Computed values

Task: estimate the r²SCAN result for TiNbN2 (R-3m).
Answer: net spin moment 0.0 μ_B/atom

Q: What does PBEsol give for La2Cu (P63/mmc)?
A: The net spin moment is 0.0 μ_B/atom.

Q: What does r²SCAN give for Na13Ca3C2P2 (P4/mmm)?
A: The net spin moment is 0.0 μ_B/atom.

Q: What does r²SCAN give for Mo2MnRh3 (P4/mmm)?
A: The net spin moment is 0.0 μ_B/atom.

Task: estimate the r²SCAN+rVV10 result for CdIn4Br6 (R32).
Answer: net spin moment 0.0 μ_B/atom

Task: estimate the r²SCAN+rVV10 result for K2TiS3 (Cmcm).
Answer: net spin moment 0.0 μ_B/atom

Task: estimate the r²SCAN result for LaDyAl2O6 (R32) (remark: 4f moments left out).
Answer: net spin moment 0.0 μ_B/atom

Task: estimate the r²SCAN result for TlGa(SO4)2 (P321).
Answer: net spin moment 0.0 μ_B/atom

Q: What does r²SCAN give for monoclinic CaGe2O5?
A: The net spin moment is 0.0 μ_B/atom.

Q: What does r²SCAN give for half-Heusler LiAlSi?
A: The net spin moment is 0.0 μ_B/atom.

Task: estimate the r²SCAN result for SrCd4 (Imma).
Answer: net spin moment 0.0 μ_B/atom

Task: estimate the r²SCAN+rVV10 result for ordered K0.5Na0.5AsTe2 (P1).
Answer: net spin moment 0.0 μ_B/atom

Q: What does r²SCAN+rVV10 give for NaAsTe2 (P2_1)?
A: The net spin moment is 0.0 μ_B/atom.

Q: What does r²SCAN+rVV10 give for ordered In2Te2Se0.5S0.5 (P1)?
A: The net spin moment is 0.0 μ_B/atom.

Q: What does r²SCAN give for SrZnO2 (P3121)?
A: The net spin moment is 0.0 μ_B/atom.

Q: What does r²SCAN give for ThRuSn (P4/nmm)?
A: The net spin moment is 0.0 μ_B/atom.